Simulation summary

## hexagonal nickel copper germanide Ni6CuGe (P-6m2)
PBEsol results
density of states within about 0.2 eV of the Fermi level: 1.250 states/eV per atom
spin polarisation near the Fermi level: -43.23 %
largest spin moment on one atom: 0.266 μB

## orthorhombic Au2InSn intermetallic (Pmmn), starting from the Pmmn structure
r2SCAN-L results
density of states within about 0.2 eV of the Fermi level: 0.335 states/eV per atom

## ZrRuCoGa (F-43m)
PBEsol results
density of states within about 0.2 eV of the Fermi level: 0.147 states/eV per atom
shear modulus (Hill average): 89.39 GPa
Young's modulus (Hill average): 233.4 GPa
elastic constant C11: 315.7 GPa
elastic constant C12: 142.5 GPa
elastic constant C44: 91.32 GPa

## orthorhombic Co2Ag3Ir3 intermetallic (Amm2), keeping the Co2Ag3Cu3 lattice
PBEsol results
density of states within about 0.2 eV of the Fermi level: 1.093 states/eV per atom
spin polarisation near the Fermi level: -19.19 %
largest spin moment on one atom: 1.059 μB

## NiAs-type PtSn (P63/mmc), +2.25% biaxial strain in the (11-20) plane, other dimensions held
PBEsol results
density of states within about 0.2 eV of the Fermi level: 0.403 states/eV per atom
mean Fermi velocity: 8.972 10⁵ m/s
energy relative to the unstrained cell: 19.37 meV/atom
mean in-plane stress, positive in tension: 6.814 GPa

## hexagonal FeIn intermetallic (P6/mmm), 120° magnetic order
WC results
density of states within about 0.2 eV of the Fermi level: 1.038 states/eV per atom
largest spin moment on one atom: 1.929 μB
energy relative to the parallel start: 235.0 meV per Fe atom

## Ti2C (P-3m1)
LDA results
density of states within about 0.2 eV of the Fermi level: 0.809 states/eV per atom
mean Fermi velocity: 2.360 10⁵ m/s

## TaNb4C5 (R-3m), at 6 GPa
PBEsol results
density of states within about 0.2 eV of the Fermi level: 0.369 states/eV per atom

## tetragonal YAg2Ga2 intermetallic (I4/mmm), keeping the YAg2Si2 lattice
HSE12s results
density of states within about 0.2 eV of the Fermi level: 0.443 states/eV per atom

## cubic TaNi7 intermetallic (Fm-3m)
r2SCAN results
density of states within about 0.2 eV of the Fermi level: 0.860 states/eV per atom
spin polarisation near the Fermi level: -75.38 %
largest spin moment on one atom: 0.970 μB

## rhombohedral Sr4RhAg3 intermetallic (R-3m)
LAK results
density of states within about 0.2 eV of the Fermi level: 0.529 states/eV per atom

## tetragonal HfTiRhCu3 intermetallic (P4mm)
r2SCAN results
density of states within about 0.2 eV of the Fermi level: 0.439 states/eV per atom
spin polarisation near the Fermi level: 15.07 %
largest spin moment on one atom: 0.312 μB

## tetragonal La3PdNi2 intermetallic (P4/mmm)
r2SCAN results
density of states within about 0.2 eV of the Fermi level: 0.808 states/eV per atom
shear modulus (Hill average): 15.13 GPa
Young's modulus (Hill average): 42.34 GPa
elastic constant C11: 111.2 GPa
elastic constant C12: 47.74 GPa
elastic constant C13: 49.29 GPa

## rhombohedral Ta6C3N (R3)
r2SCAN results
density of states within about 0.2 eV of the Fermi level: 0.432 states/eV per atom

## rhombohedral Ge7Si2C (R3m)
r2SCAN results
density of states within about 0.2 eV of the Fermi level: 0.061 states/eV per atom

## orthorhombic In2B2PAsSb2 (Amm2)
PBEsol+D3(BJ) results
density of states within about 0.2 eV of the Fermi level: 0.446 states/eV per atom

## hexagonal MnNi5 intermetallic (P-62m), (0001) biaxial strain, ε = -0.75%
HSE12s results
density of states within about 0.2 eV of the Fermi level: 0.302 states/eV per atom
spin polarisation near the Fermi level: -31.59 %
largest spin moment on one atom: 4.359 μB

## cubic Ni3In intermetallic (Pm-3m)
r2SCAN results
density of states within about 0.2 eV of the Fermi level: 0.689 states/eV per atom
mean Fermi velocity: 2.979 10⁵ m/s
spin polarisation near the Fermi level: -64.24 %
largest spin moment on one atom: 0.354 μB

## Ca3Y (Cmmm), at 6 GPa
r2SCAN results
density of states within about 0.2 eV of the Fermi level: 1.403 states/eV per atom
mean Fermi velocity: 1.907 10⁵ m/s

## cubic Hf3Al intermetallic (Pm-3n), keeping the Nb3Al lattice
LDA results
density of states within about 0.2 eV of the Fermi level: 0.998 states/eV per atom

## rhombohedral Pd2Co3Ni2 intermetallic (R3m), (11-20) biaxial strain, ε = -3%
PBEsol results
density of states within about 0.2 eV of the Fermi level: 1.177 states/eV per atom
spin polarisation near the Fermi level: -72.33 %
largest spin moment on one atom: 1.815 μB
energy relative to the unstrained cell: 28.05 meV/atom
mean in-plane stress, positive in tension: -12.75 GPa

## orthorhombic lanthanum platinum phosphide LaPt2P (Cmmm), keeping the LaRh2P lattice
PBEsol results
density of states within about 0.2 eV of the Fermi level: 0.617 states/eV per atom

## trigonal Mg6Rh2Pt intermetallic (P-3m1), (0001) biaxial strain, ε = +2%
LDA results
density of states within about 0.2 eV of the Fermi level: 0.314 states/eV per atom

## TiNb2Mn3 (P4/mmm), +3.6% uniaxial strain along [001]
LDA+SOC results
remark: doubtful: the average over energy may be far from the value at the Fermi level itself, and can even change the other way
density of states within about 0.2 eV of the Fermi level: 0.793 states/eV per atom

## trigonal Fe7Ni2 intermetallic (P-3m1)
LDA results
density of states within about 0.2 eV of the Fermi level: 1.327 states/eV per atom
spin polarisation near the Fermi level: -47.70 %
largest spin moment on one atom: 2.497 μB

## trigonal barium zirconium palladium antimonide BaZrPd2Sb2 (P-3m1), (0001) biaxial strain, ε = +1.5%
MS-PBEl results
density of states within about 0.2 eV of the Fermi level: 0.541 states/eV per atom
energy relative to the unstrained cell: 6.092 meV/atom
mean in-plane stress, positive in tension: 2.490 GPa

## trigonal copper zirconium nitride CuZrN2 (P3m1)
BLYP results
density of states within about 0.2 eV of the Fermi level: 1.019 states/eV per atom
mean Fermi velocity: 2.251 10⁵ m/s

## trigonal potassium scandium iodide KSc2I6 (P-31m)
r2SCAN results
density of states within about 0.2 eV of the Fermi level: 1.235 states/eV per atom

## CdCu4S5 (I-4), on the lattice of MnCu4S5
HSE06 results
density of states within about 0.2 eV of the Fermi level: 0.468 states/eV per atom

## cubic AgSn intermetallic (Pm-3m)
revTPSS results
density of states within about 0.2 eV of the Fermi level: 0.351 states/eV per atom
mean Fermi velocity: 12.39 10⁵ m/s

## monoclinic Ga3BN2Sb2 (Pm)
LDA results
density of states within about 0.2 eV of the Fermi level: 0.244 states/eV per atom

## cubic Ba4Pd intermetallic (Pm-3m)
MS-B86bl results
density of states within about 0.2 eV of the Fermi level: 0.828 states/eV per atom